{"compound": "VFe3B4", "space_group": "P2_1/m", "method": "r²SCAN", "enthalpy of formation [eV/atom]": -0.41}
{"compound": "W2B", "space_group": "P3_221", "experiment": "W2B (tetragonal C16 CuAl2-type, I4/mcm): formation enthalpy -65.3 kJ/mol (298 K)", "method": "r²SCAN", "enthalpy of formation [eV/atom]": -0.25}
{"compound": "V3(PO4)2", "space_group": "Pca2_1", "method": "r2SCAN+U", "enthalpy of formation [eV/atom]": -2.44}
{"compound": "BiAs3O6", "space_group": "P-1", "method": "r2SCAN+rVV10", "enthalpy of formation [eV/atom]": -1.34}
{"compound": "ordered PtAs0.5P1.5", "space_group": "P2_1", "method": "r²SCAN", "enthalpy of formation [eV/atom]": -0.72}
{"compound": "ordered In0.875Ga0.125P", "space_group": "F-43m", "method": "r2SCAN+rVV10", "enthalpy of formation [eV/atom]": -0.36}
{"compound": "Zr3Ti3Pb2B", "space_group": "P-62m", "method": "r²SCAN", "enthalpy of formation [eV/atom]": -0.42}
{"compound": "Ba2Ac2GeS3", "space_group": "Pmma", "method": "r2SCAN+rVV10", "enthalpy of formation [eV/atom]": -2.04}
{"compound": "La6RuI10", "space_group": "P-1", "method": "r2SCAN+rVV10", "enthalpy of formation [eV/atom]": -1.51}
{"compound": "Ti4WC5", "space_group": "I4/m", "method": "r²SCAN", "enthalpy of formation [eV/atom]": -0.84}
{"compound": "Cu2ZnSiS4", "space_group": "Pmn21", "method": "HSE", "enthalpy of formation [eV/atom]": -0.70}
{"compound": "Cs2Sc4O7", "space_group": "P2_1/c", "method": "r²SCAN", "enthalpy of formation [eV/atom]": -3.27}
{"compound": "SrCaAgIO6", "space_group": "Pc", "method": "HSE", "enthalpy of formation [eV/atom]": -1.49}
{"compound": "Na2GaIO6", "space_group": "R3", "method": "r²SCAN", "enthalpy of formation [eV/atom]": -1.39}
{"compound": "NaSr3CrRu2ReO16", "space_group": "P-4m2", "method": "r²SCAN", "enthalpy of formation [eV/atom]": -2.01}
{"compound": "Ta29AsN50", "space_group": "Amm2", "method": "r²SCAN", "enthalpy of formation [eV/atom]": -1.19}
{"compound": "trigonal BaSi2", "space_group": "P-3m1", "experiment": "BaSi2 (Pnma): formation enthalpy -36.6 kcal/mol (298 K)", "method": "r²SCAN", "enthalpy of formation [eV/atom]": -0.42}
{"compound": "ScCoGa", "space_group": "Pnma", "method": "r²SCAN", "enthalpy of formation [eV/atom]": -0.48}
{"compound": "Ac2CuO4", "space_group": "I4/mmm", "method": "r²SCAN", "enthalpy of formation [eV/atom]": -2.81}
{"compound": "SrPbAl4O2(BO3)4", "space_group": "R-3", "method": "r²SCAN", "enthalpy of formation [eV/atom]": -2.87}
{"compound": "Bi2O2(SO4)", "space_group": "C2/c", "method": "r2SCAN+rVV10", "enthalpy of formation [eV/atom]": -1.55}
{"compound": "Zr2VAl3", "space_group": "Cmcm", "method": "r²SCAN", "enthalpy of formation [eV/atom]": -0.53}
{"compound": "CdTe2", "space_group": "Pnnm", "method": "r2SCAN+rVV10", "enthalpy of formation [eV/atom]": -0.26}
{"compound": "BaBi2O6", "space_group": "Pnma", "method": "HSE", "enthalpy of formation [eV/atom]": -1.26}